Calculated properties

formula; space group; system; theory; remark; substitutional energy [eV]
Cs₂NaTlF₆; No. 225; substitutional Si impurity at the Tl site, 1 out of 4; PET-OMat-S+D3(BJ) (machine-learned potential); -; -5.94
BaCa₄Mg; No. 123; substitutional Pb impurity at the Mg site, 1 out of 4; DFT (PBEsol); -; -1.30
Mg₄IrCu; No. 97; substitutional Ag impurity at the Mg site, 1 out of 32; DFT (PBEsol); -; 0.51
L12 NbIr₃; -; substitutional Sb impurity at the Ir site, 1 out of 24; r²SCAN+SOC; -; 2.06
In₄NP₂As; No. 6; substitutional Se impurity at the As site, 1 out of 4; r2SCAN meta-GGA; -; -0.95
MgO2; Pa-3; Pb substituting for Mg, 1 in 16; MACE-MPA-0 (machine-learned potential); -; 3.51
Fe₂Pd₅; No. 2; substitutional Al impurity at the Fe site, 1 out of 8; r2SCAN meta-GGA; -; -1.79
pyrochlore-type indium pyrosilicate; -; substitutional Co impurity at the In site, 1 out of 8; HSE06 hybrid DFT; doubtful: it includes the strain energy of another functional's geometry; 1.37
zinc molybdenum oxide; No. 13; substitutional Sn impurity at the Mo site, 1 out of 4; DFT (PBEsol); -; 5.70
hexagonal-diamond Ge; P63/mmc; B substituting for Ge, 1 in 48; r2SCAN meta-GGA; doubtful; 0.75
1T-titanium(IV) telluride; No. 164; substitutional Al impurity at the Ti site, 1 out of 9; r²SCAN+D3(BJ); -; 1.74
Ga₂AlPSb₂; No. 1; substitutional Sn impurity at the P site (next to 3 Al and 1 Ga), 1 out of 6; DFT (PBEsol); -; 1.31